Computed values

Ba$_{2}$Pt$_{3}$, (110) thin film, about 7 Å thick / DFT (LDA) / density of states within about 0.2 eV of the Fermi level 0.492 states/eV per atom
WVO$_{4}$ (Pmn2$_{1}$), (010) slab, 9.4 Å film / HSE12s / density of states within about 0.2 eV of the Fermi level 0.264 states/eV per atom / spin polarisation near the Fermi level 71.69 % / largest spin moment on one atom 1.610 μB
Mn$_{5}$Fe$_{2}$Ni$_{3}$ (P4/mmm), (110) slab, 4.0 Å film / DFT-PBEsol / density of states within about 0.2 eV of the Fermi level 0.787 states/eV per atom / largest spin moment on one atom 3.792 μB
TiRh$_{2}$Al (I4/mmm), (100) slab, 8.2 Å film / DFT-HSE06 / density of states within about 0.2 eV of the Fermi level 0.490 states/eV per atom